SrCuRuO6 in C2, #5; r²SCAN+U; J_s 0.097 T
Zr5NbMn6 in Immm; r2SCAN; J_s 0.81 T; spin polarization P at the Fermi energy -32 %
Y6AsO12 in R-3, #148; r2SCAN; J_s 0.047 T; spin polarization P at the Fermi energy -99 %
FeCo5 in Cmmm; r2SCAN; J_s 2.17 T; spin polarization P at the Fermi energy -65 %